Simulation summary

We ran GGA-PBEsol on Ga₃Al₂AsP₃Sb in C2, monoclinic and found that its mixing energy relative to Ga₃Al₂P₄Sb and Ga₃Al₂As₄Sb in the Imm2 structure is 2.645 meV atom⁻¹.